Computed values

With DFT-PBEsol, we obtain for Hf2TaC3 (Immm) an electronic DOS in a window of about ±0.4 eV centered on the Fermi energy of 0.226 states/eV per atom.